First-principles data

formula & system & functional & remark & C 1s BE shift vs. the C bonded to C, O and 2 H in tetraethoxysilane vapour [eV] \\
\hline
hydroxylated α-cristobalite SiO$_2$(101) (single silanols, 4.9 OH/nm²) & C atom (in C4H11O2Si; bonded to 2 H, O and C; one of 2 alike) of the adsorbed product of the step O-Si(OEt)3* → O-SiH(OEt)2* + MeCH=O (earlier: Si(OEt)4 binds at O-H and loses OEt as EtOH), surface concentration Γ = 0.61 nm⁻² & HSE06 ΔSCF on r2SCAN+rVV10 geometries & not checked against measurements; the product may have lower forms & 0.38 \\